Simulation summary

Crystal	Space group	Case	Method	Remark	Result
free-standing (011) slab of polar orthorhombic (Pca21) ZrO₂ with 8 cation layers	-	bulk polarization along c, 1×2 supercell, F⁻ bound to the positive termination and F in place of O on the negative one, 3 of each per 76 Å² cell	one-shot HSE06 on r²SCAN+rVV10 orbitals and geometries	not checked against measurements; it may have no barrier to the lower form; only metastable; the k-mesh can miss a band edge	electron affinity (EA) based on the bulk conduction band edge, on the face with positive polarisation charge 2.61 eV; EA (bulk band edge, negative polar face) 2.18 eV
neutral Ba atom interacting with a neutral Tl atom in vacuum	-	lowest state found, positive when the dipole vector (− to +) points toward Tl	scalar-relativistic r²SCAN	-	electric dipole moment μ(r = 0.9 Å) 0.89 D; electric dipole moment μ(r = 1 Å) -1.45 D; electric dipole moment μ(r = 1.1 Å) -3.32 D; electric dipole moment μ(r = 1.2 Å) -4.72 D; electric dipole moment μ(r = 1.3 Å) -5.81 D; electric dipole moment μ(r = 1.4 Å) -6.60 D
non-crystalline Al₂SiO₅	-	one Ar atom, bottleneck of one cell, ring = 4 Al + 2 Si + 6 O, d(bottleneck center–nearest atom) = 1.96 Å in the unperturbed host, guest–host d_min = 2.55 Å for Ar···O	r²SCAN+rVV10	a learned potential made the glass; bonds of the glass change	site-to-site jump distance across the barrier 4.2 Å; Δr_max of the glass atoms (initial to final state of the jump) 0.4 Å; migration energy Em for that individual jump from its shallower side, computed with coarser settings 1.93 eV; activation energy for that single hop out of the deeper well (coarser computational settings) 2.25 eV
reaction Rh(cod)(Cp)* → Rh(Cp)* + cod* on Rh(111) precovered with 5.1 O per nm²	-	1.57 nm² cell, cod: 1,5-cyclooctadiene	RPBE//rev-vdW-DF2	any barrier to entering the layer is left out; DFT didn't follow the whole path	transition-state level on the energy profile, with the gas-phase reactant as zero 2.19 eV
bare W(110)	-	reaction [C6H17NSi2]H* + Hf(NMe2)4 → [C6H17NSi2]Hf(NMe2)3* + HNMe2 (Hf(NMe2)4 = tetrakis(dimethylamido)hafnium) at a full inhibitor layer of hexamethyldisilazane (bound by SiMe3(NHSiMe3) → Si2C6H18N* + ½ H2; 2.0 per nm²), 1.48 nm² cell	r²SCAN+rVV10	not checked against measurements	saddle-point energy relative to the isolated reactants 0.13 eV; surface reaction barrier starting from the adsorbed state 0.79 eV; ΔE_rxn (separated reactants → adsorbed products) -0.75 eV; ΔE_rxn (separated reactants → separated products) -0.51 eV
Ir_i in CDO (SiCOH), CH3/Si = 2/3	-	q = 0, ensemble mean over amorphous models, lowest-energy site in each	DFT-r2SCAN	the glass is a bond-switching model	atoms-in-molecules (AIM) charge on Ir -0.42 e; total spin moment of the cell 1 μB
otherwise H-covered Ge(001)-2×1	-	reaction Ge2H6(g) → Ge2H5* + H* (dissociative adsorption) at the two atoms of one dimer (bare Ge and bare Ge), 2.56 nm² cell	r²SCAN+rVV10	-	new Ge-Ge bond length in the product 2.43 Å; formed H-Ge bond length in the final state (FS) 1.54 Å
the bcc Mo(110) / 21.4 O atoms per nm² / bcc Mo(110) junction	-	listed from the bottom up, close-packed rows parallel	DFT-r2SCAN	an idealized interface; a lower structure may exist	Q_Bader/A of the O -24.4 e/nm²
amorphous In-Ga-Zn oxide (In:Ga:Zn = 3:2:1)	-	O atom (bonded to 2 In and 1 Ga; 2.47 Å from the defect) at an O vacancy (charge +2; the missing O was bonded to 3 In and 1 Ga; nearest metals In at 2.1 Å, In at 2.5 Å, In at 2.5 Å, Ga at 2.8 Å and Ga at 3.7 Å)	LAK on r²SCAN geometries	such values missed their lab check; a learned potential made the glass	¹⁷O C_Q 5.45 MHz
an O dangling bond (backed by two Al) near the interface of amorphous Al2O3 on monolayer MoS2	-	0.9 Å into the amorphous Al2O3 from interface 2	r²SCAN+rVV10	one site in one model; shallow levels aren't counted; a metastable neutral radical may be missing	energetically favoured defect charge q throughout the energy gap of single-layer MoS₂ -1 e
ZnInGaO4	R3m	Ta on In's site	DFT-r2SCAN	-	shortest Ta–O separation, defect charge +2 2.00 Å; displacement of Ta from the lattice site in charge state +2 0.05 Å
Si–O bond cleavage by aqueous F⁻ in the low-k organosilicate cluster model Si(CH₃)₃-OH	-	3 additional explicit water molecules, 1 M etchant, associative mechanism	PBE0-D3(BJ)/SMD//B3LYP-D4	this method missed its lab check	activation free energy at 25 °C (largest rise from the reactants or any earlier minimum) 98.6 kJ mol⁻¹; log10 of the reaction rate per bond in 1/s from the Eyring equation at 25 °C with 1 M etchant -4.5
organosilicate glass (SiCOH) with CH2 as a quarter of its bridges (modelled as Si32C16O48H32)	-	reaction Si-O + H2O → Si-OH + H-O of one molecule with one Si-O bond, at one 1.63 Å bond picked as typical, with the attacked Si bonded to 2 O and 2 C, and the leaving O to 2 Si at an angle of 145° to the bond	PBE0-D3(BJ) on r²SCAN+rVV10 geometries	the same calculation in r2SCAN+rVV10 missed its lab check on reaction energies; the glass is a bond-switching model	net reaction energy E_rxn (reference: molecule in vacuum and empty glass matrix, negative values favorable) 0.88 eV
amorphous SiO₂ with 4.1 OH/nm²	-	PH3 adsorbed, 1.45 nm² supercell, gas pressure 10 Pa	transition-state theory on r²SCAN+rVV10	not checked against measurements; one patch of a glass that a learned potential made; the slab has a lower form	log10(equilibrium coverage) of the molecularly adsorbed species at 250 °C, as a fraction of sites and with reactions neglected -6.7
wurtzite AlN co-doped with Be (12.5% of cation sites) and Si (12.5% of cation sites)	-	unstressed, disorder represented by a single Al₃₆Be₆Si₆N₄₈ quasirandom cell	DFT (LDA)	-	piezoelectrically stiffened longitudinal sound velocity along the c axis 10.88 km s⁻¹
the reaction CH2C(C)CHCHC* → CHCHC* + CH2CC* on Sc/Si-terminated ScSi(010) (axes c < a < b)	-	-	RPBE//rev-vdW-DF2	not checked against measurements	reaction energy for separately adsorbed reactants and products 0.21 eV
the reaction SiClI2* → SiI2* + Cl* on Si-terminated C49-TiSi2(021) (axes a < c < b)	-	-	r²SCAN+rVV10//rev-vdW-DF2	the same calculation in rev-vdW-DF2 missed its lab check; the surface itself rearranges; an adsorbate has partly split; the barrier may be far too high, as the path may not begin at the reactant's lowest pose	activation energy from the adsorbed reactant 0.69 eV
gaseous GaCl2(C2H4)	-	name: dichloro(ethylene)gallium	ωB97M-V//ωB97X-D3(BJ)	not checked against measurements	AEA to a weakly bound anionic complex of fragments 2.86 eV
aqueous cleavage of the Si-O bond of Si(OPO(OH)2)(OSiH3)2-OSiH3 (a cluster model of SiO2) by HF	-	3 additional explicit water molecules, 1 M etchant, associative mechanism	LC-ωPBE-D3(BJ)/SMD//B3LYP-D4	this method missed its lab check	Gibbs energy ΔG of the post-reactive complex relative to the reactants at infinite separation (25 °C) -10.5 kJ mol⁻¹
zinc blende Zn0.67Mg0.33O with Sr on 8.33% of the cation sites	-	stress-free, one quasi-random Zn28Mg16Sr4O48 cell	HSE06 on r²SCAN+rVV10 geometries	not checked against measurements	ΔE relative to wurtzite 29.5 meV per formula unit
a free-standing (011) film of 6 cation layers cut from polar orthorhombic (Pca21) Hf0.5Zr0.5O2	-	polar axis c, Hf and Zr in alternate planes, with 1 × (OH⁻ added on the positive face and H⁺ added on the negative face) per 37 Å² cell	r²SCAN+rVV10	not checked against measurements	avg. bond length (cation layer no. 1 from the +P surface) 2.085 Å; avg. bond length (cation layer no. 2 from the +P surface) 2.133 Å; avg. bond length (cation layer no. 3 from the +P surface) 2.142 Å; avg. bond length (cation layer no. 4 from the +P surface) 2.139 Å; avg. bond length (cation layer no. 5 from the +P surface) 2.148 Å; avg. bond length (cation layer no. 6 from the +P surface) 2.087 Å
reaction cyclo[C(CH3)CH2CH2CHCH]* → MeCpH* + H* on Al/Sc-terminated Al3Sc(111)	-	MeCpH: 1-methylcyclopentadiene	harmonic transition-state theory on r²SCAN+rVV10//rev-vdW-DF2	the same calculation in rev-vdW-DF2 missed its lab check on barriers	log10 k_fwd (s⁻¹) at 200 °C 6.4; log10 k_fwd (s⁻¹) at 300 °C 7.6; log10 k_fwd (s⁻¹) at 400 °C 8.5; lg(k_rev/s⁻¹) at 300 °C, site-normalised, unit coverages 5.3
copper dialuminide	I4/mcm	argon trapped by the copper vacancy	r²SCAN+rVV10 on rescaled r²SCAN geometries	not checked against measurements; the small cell strains the interstitial, raising its energy	log10 of the vacancy-to-host-atom ratio at which half of the argon is trapped at 100 °C -24.8; log10 of the vacancy-to-host-atom ratio at which half of the argon is trapped at 400 °C -14.3; log10 of the vacancy-to-host-atom ratio at which half of the argon is trapped at 800 °C -9.4
rutile stannic oxide	-	Fe on the Sn site, charge -1, spin 5/2, about D2h symmetry, nucleus: Sn with 6 O at 2.05 to 2.07 Å, 4.76 Å from the atom with the most spin, mean of 4 alike	PBEsol on HSE06 geometries	the isotropic part lacks core polarization	¹¹⁹Sn isotropic hyperfine parameter -1.22 MHz; ¹¹⁹Sn dipolar hyperfine coupling T (A∥ = a_iso + 2T) -0.24 MHz
pseudomorphic Ti/Ir(111)	-	-	RPBE	the same calculation in r2SCAN+rVV10 missed its lab check on wetting	energy cost per film atom of growing monolayer 1 from strain-free bulk metal (negative when wetting is favoured) -0.46 eV; energy per atom to add ML 2, referenced to strain-free bulk metal 0.06 eV; energy per atom to add ML 3, referenced to strain-free bulk metal 0.19 eV; first-monolayer wetting energy per unit area relative to the bulk metal (negative = wetting) -1.13 J m-2; monolayer binding energy per adatom, relative to atoms in vacuum, for the first ML (> 0 if bound) 5.27 eV; energy cost per atom of placing the first monolayer in the second layer, with the substrate's top layer above it -1.02 eV
β-Si₃N₄(0001) functionalized with NH₂ at 6.0/nm² and NH at 6.0/nm²	-	band of the N-H stretch of hydrogen-bonded NH2 bonded to Si (one mode per cell) at the reacting site after the step N-H* + Hf(NMe2)4 → N-Hf(NMe2)3* + HNMe2, 1.5 nm² surface cell	DFT-PBEsol	not checked against measurements; the product may have lower forms	IR band intensity per simulation cell (electric field along the surface normal) 93 km/mol
dipalladium silicide	P6̄2m	freestanding 0.65-nm-thick (112̄0)-oriented thin film, asymmetric slab of 10 atomic layers, Pd-terminated top surface cut 0.44 Å above the next Pd plane	RPBE on rescaled r²SCAN geometries	-	density of states at the Fermi level 0.349 states/(eV atom)
isolated slab of 6 cation layers cut parallel to the (001) plane of β-Ga₂O₃ (space group C2/m)	-	indexed using lattice parameters 12.2, 3.0 and 5.8 Å, 2×1 simulation cell, 4 HF per 37 Å² added to each of the two surfaces	r²SCAN+rVV10	not checked against measurements	mean Bader charge qB of μ_3-O at the surface -1.29 e; avg. bond length of surface O (CN = 4) 2.01 Å; mean Bader charge qB of μ_4-O at the surface -1.31 e; average bond length of surface OH bridging 2 metal atoms 1.90 Å; average Bader charge of surface OH bonded to 2 cations -0.61 e; mean q_Bader of H₂O at the surface (cation coordination number 0) 0.08 e
SiCl₃I_ads → SiCl₃_ads + I_ads on silicon-terminated Mo₃Si(110)	-	-	harmonic transition-state theory on optB88-vdW//rev-vdW-DF2	the same calculation in rev-vdW-DF2 missed its lab check on barriers; DFT didn't follow the whole path	lg(k_rev/s⁻¹) at 300 °C, site-normalised, unit coverages -1.0; log10 of the reactive sticking probability at 300 °C 0.0
amorphous In-Ga-Zn oxide (In:Ga:Zn = 2:1:1)	-	O atom (neighbours Zn at 1.97 Å (which has 4 O), In at 2.06 Å (5 O), In at 2.12 Å (5 O)), defect-free, quenched sample 1, 1 eV broadening, energy scale calibrated to ZnO's measured peak	LAK with a full core hole on r²SCAN geometries	not checked against measurements; a learned potential made the glass	O K-edge XAS peak cross-section (1st of 4 peaks) 0.93 Mb; cross section at the 2nd of 4 maxima in the O K-edge NEXAFS 0.70 Mb; oxygen K-edge X-ray absorption cross section at peak 3 of 4 0.66 Mb; O K-edge XAS peak cross-section (peak 4 of 4) 0.33 Mb
[RuF₃(OH)₃]²⁻ in aqueous solution	-	oct., spin mult. 3	ωB97M-V/SMD//B3LYP-D4 with 12 explicit outer waters	-	summed IAO partial charge of the outer waters -0.50 e
rutile TiO2 with 2 Al for Ti and 1 O vacancy in 16 formula units	-	lowest arrangement found, (101) film clamped to the lattice of RuO2, space group P1	r²SCAN+rVV10	not checked against measurements; the rutile cell can't hold a distortion that may lower it; for one orientation of the dopants	total-energy difference (strained minus stress-free cell) 8.8 meV per formula unit; mean in-plane stress (positive for tension) -3.4 GPa; in-plane lattice-mismatch strain via basal parameter a (negative if compressive) -2.24 %; in-plane film strain due to the mismatch in c (positive if tensile) 5.62 %